Simulation summary

HSE06 predicts that NaZn3ScS5 (space group P-3m1) has a calculated bandgap energy of 2.71 eV.
HSE06 gives monoclinic barium lead tin oxide (BaPbSnO3) (space group P21/m) a calculated bandgap energy of 1.64 eV.